Simulation summary

CrCl3, free-standing 2D crystal; SOGGA; ionisation energy: 6.3 eV